Q: What does HSE06 give for Mo4 Ti1 (space group R-3m) (remark: without LO-TO splitting)?
A: The highest phonon wavenumber at q = 0 (without LO–TO splitting) is 292 cm-1.

Task: estimate the PET-OMat-S+D3(BJ) (machine-learned potential) result for K2HfCl2I4 (space group C2/m) (remark: without LO-TO splitting).
Answer: highest phonon wavenumber at q = 0 (without LO–TO splitting) 297 cm-1

Task: estimate the PBEsol result for CsKNa2Se2 (space group P4mm) (remark: without LO-TO splitting).
Answer: highest phonon wavenumber at q = 0 (without LO–TO splitting) 195 cm-1

Task: estimate the r2SCAN result for Mo1 O6 Ta3 (space group R3) (fixed V<sub>3</sub>MoO<sub>6</sub> cell) (remark: without LO-TO splitting).
Answer: highest phonon wavenumber at q = 0 (without LO–TO splitting) 759 cm-1